Q: What does LAK on r²SCAN geometries give for an In atom (neighbours O at 2.13, 2.16, 2.17, 2.17, 2.18 and 2.20 Å; nearest metal In at 3.09 Å; 4.69 Å from the defect) at an O vacancy (charge +1; the missing O was bonded to 3 In and 1 Ga; nearest metals In at 2.0 Å, In at 2.1 Å, In at 2.4 Å, Ga at 2.4 Å and Ga at 2.9 Å) in amorphous InGaZnO4 (remark: a learned potential made the glass; this form is never the stable one in HSE06)?
A: The net s spin on the atom (in its PAW sphere) is 0.003 electrons, the net p spin on the atom (in its PAW sphere) is 0.002 electrons and the net d spin on the atom (in its PAW sphere) is 0.001 electrons.